DFT results

Ba5Bi2O10 (space group Cc) | DFT-r2SCAN | electronic permittivity: 4.10 | ionic permittivity: 15.2 | refractive index: 2.02 | birefringence: 0.109 | reflectance below the gap: 0.115 | electronic polarisability: 38.1 Å³ per formula unit
alpha-Hg2MoO4 (space group C2/c) | DFT-HSE06 | electronic permittivity: 5.73 | refractive index: 2.39 | birefringence: 0.497 | reflectance below the gap: 0.169 | electronic polarisability: 16.3 Å³ per formula unit
Ba3Tm2O5Cl2 (space group I4/mmm, No. 139) | DFT-r2SCAN | electronic permittivity: 3.62 | refractive index: 1.90 | birefringence: 0.017 | reflectance below the gap: 0.097 | electronic polarisability: 26.3 Å³ per formula unit | highest polar longitudinal frequency: 739 cm-1
Cs3SbO4 (space group Pnma, No. 62) | r²SCAN and r²SCAN+rVV10 | electronic permittivity: 2.88 | ionic permittivity: 5.00 | refractive index: 1.70 | birefringence: 0.007 | reflectance below the gap: 0.067 | electronic polarisability: 18.2 Å³ per formula unit
CaTaNbO6 (space group P-31c, No. 163) | DFT-r2SCAN (remark: has imaginary modes) | electronic permittivity: 4.17 | refractive index: 2.04 | birefringence: 0.377 | reflectance below the gap: 0.117 | electronic polarisability: 14.7 Å³ per formula unit | highest polar longitudinal frequency: 737 cm-1
AuInTe2 (space group I-42m, No. 121) | r²SCAN and r²SCAN+rVV10 | electronic permittivity: 8.61 | ionic permittivity: 2.71 | refractive index: 2.93 | birefringence: 0.200 | reflectance below the gap: 0.242 | electronic polarisability: 22.8 Å³ per formula unit; vs expt.: AuInTe2 (amorphous): refractive index 3.8 (film, at 650 nm)
LuWO4 (space group I41/a) | DFT-HSE06 | electronic permittivity: 4.55 | refractive index: 2.13 | birefringence: 0.014 | reflectance below the gap: 0.131 | electronic polarisability: 9.30 Å³ per formula unit
Bi2Te2Se (space group P21/m) | r²SCAN and r²SCAN+rVV10 | electronic permittivity: 23.9 | ionic permittivity: 77.2 | refractive index: 4.88 | birefringence: 1.386 | reflectance below the gap: 0.436 | electronic polarisability: 34.9 Å³ per formula unit